First-principles data

compound	space group	functional	remark	result
triclinic F3 I1 N1 V1	P-1, #2	r2SCAN+D3(BJ)	-	atomic volume 19 Å^3/atom
trigonal ordered Sr0.5Ca0.5LiSn	P-3m1, #164	HSE06	without LO-TO splitting	ω_max(Γ) 340 1/cm